AlZrTaO6 (space group P42nm), (100) surface, 9.3 Å film; HSE06 hybrid DFT; mean nearest-neighbour distance: 1.888 angstrom; separation of the film's two opposite outermost atomic planes: 9.139 angstrom; closest atom–atom distance: 1.794 angstrom